formula; space group; case; method; remark; reciprocal of the direction-averaged inverse hole effective mass [m₀]
HfSn3S2Se6; P3m1, #156; biaxially strained by -0.8% in the (0001) plane; PBE+D3(BJ); doubtful; 0.517
cubic SrHfO3; Pm-3m; -; LAK; doubtful; 1.280